La-doped polar orthorhombic HfO₂ (Pca2₁) with La on 12.5% of cation sites and charge-compensating vacancies on 3.12% of O sites, biaxially strained (0%) (001) film, one Hf₂₈La₄O₆₂ special quasi-random supercell, monodomain state, direction 1 the long axis and direction 3 the polar axis, with P measured from fluorite by DFT (r2SCAN) (remark: not checked against measurements) -> elastic constant C11 294 GPa, elastic constant C22 357 GPa, elastic constant C33 373 GPa, elastic constant C23 130 GPa, elastic constant C13 105 GPa, elastic constant C12 121 GPa
GaN (wurtzite), Nd content 4.17% of cation sites, zero pressure, one Ga₄₆Nd₂N₄₈ SQS, single-domain state by hybrid DFT (HSE06) (remark: not checked against measurements) -> elastic constant C11 340 GPa, elastic constant C12 131 GPa, elastic constant C13 102 GPa, elastic constant C33 366 GPa, elastic constant C44 92 GPa
AlN (wurtzite), Lu content 16.7% of cation sites, (0001) thin film under -3% biaxial strain, one quasirandom Al₄₀Lu₈N₄₈ supercell, monodomain state by r2SCAN+rVV10 (remark: not checked against measurements) -> elastic constant C11 372 GPa, elastic constant C12 173 GPa, elastic constant C13 130 GPa, elastic constant C33 364 GPa, elastic constant C44 84 GPa
Al₀.₆₇Sc₀.₃₃N (wurtzite), Y content 8.33% of cation sites, (0001) thin film under -2% biaxial strain, one quasirandom Al₂₈Sc₁₆Y₄N₄₈ supercell, monodomain state by DFT (LDA) (remark: not checked against measurements) -> elastic constant C11 283 GPa, elastic constant C12 162 GPa, elastic constant C13 139 GPa, elastic constant C33 222 GPa, elastic constant C44 79 GPa
polar orthorhombic HfO₂ (space group 29) with a cation-site Ce fraction of 6.25%, biaxially strained (-3%) (001) film, one Hf₃₀Ce₂O₆₄ special quasi-random supercell, monodomain state, direction 1 the long axis and direction 3 the polar axis, with P measured from fluorite by DFT (PBEsol) (remark: not checked against measurements) -> elastic constant C11 465 GPa, elastic constant C22 398 GPa, elastic constant C33 431 GPa, elastic constant C23 165 GPa, elastic constant C13 157 GPa, elastic constant C12 217 GPa
polar orthorhombic (Pca21) ZrO2, (011) film at +1% biaxial strain, single domain, axis 1 the long one and 3 along the polarization as counted from fluorite by DFT (PBEsol) (remark: not checked against measurements) -> elastic constant C11 329 GPa, elastic constant C22 360 GPa, elastic constant C33 355 GPa, elastic constant C23 117 GPa, elastic constant C13 96 GPa, elastic constant C12 126 GPa
wurtzite-structure AlN containing 16.7 at.% calcium and 16.7 at.% titanium relative to total cations, zero pressure, one Al₃₂Ca₈Ti₈N₄₈ SQS, single-domain state by r2SCAN+rVV10 (remark: not checked against measurements) -> elastic constant C11 289 GPa, elastic constant C12 135 GPa, elastic constant C13 114 GPa, elastic constant C33 243 GPa, elastic constant C44 85 GPa
wurtzite-structure GaN containing 6.25 at.% magnesium and 2.08 at.% tungsten relative to total cations, zero pressure, one Ga₄₄Mg₃WN₄₈ SQS, single-domain state by hybrid DFT (HSE06) (remark: not checked against measurements) -> elastic constant C11 345 GPa, elastic constant C12 130 GPa, elastic constant C13 96 GPa, elastic constant C33 361 GPa, elastic constant C44 94 GPa
wurtzite-structure AlN containing 25 at.% magnesium and 12.5 at.% vanadium relative to total cations, zero pressure, one Al₃₀Mg₁₂V₆N₄₈ SQS, single-domain state by DFT (LDA) (remark: not checked against measurements; the gap is narrow, which makes responses unsure) -> elastic constant C11 310 GPa, elastic constant C12 133 GPa, elastic constant C13 118 GPa, elastic constant C33 233 GPa, elastic constant C44 89 GPa
wurtzite ZnO with Na on 4.17% of the cation sites and Sc on 4.17% of the cation sites, stress-free, one quasi-random Zn44Na2Sc2O48 cell, single domain by DFT (r2SCAN) (remark: not checked against measurements) -> elastic constant C11 199 GPa, elastic constant C12 123 GPa, elastic constant C13 109 GPa, elastic constant C33 193 GPa, elastic constant C44 37 GPa
polar orthorhombic (Pca21) Hf0.5Zr0.5O2 with Al on 6.25% of the cation sites and compensating vacancies on 1.56% of the O sites, stress-free, one quasi-random Hf15Zr15Al2O63 cell, single domain, axis 1 the long one and 3 along the polarization as counted from fluorite by DFT (r2SCAN) (remark: not checked against measurements) -> elastic constant C11 308 GPa, elastic constant C22 389 GPa, elastic constant C33 397 GPa, elastic constant C23 132 GPa, elastic constant C13 92 GPa, elastic constant C12 121 GPa
N-substituted o-Hf₀.₅Zr₀.₅O₂ (Pca2₁, polar) with N on 6.25% of anion sites and compensating vacancies on 3.12% of O sites, zero stress, single Hf₁₆Zr₁₆O₅₈N₄ SQS, single domain, axis 1 ∥ long axis, axis 3 ∥ P (fluorite reference) by DFT (r2SCAN) (remark: not checked against measurements) -> elastic constant C11 349 GPa, elastic constant C22 419 GPa, elastic constant C33 418 GPa, elastic constant C23 139 GPa, elastic constant C13 104 GPa, elastic constant C12 136 GPa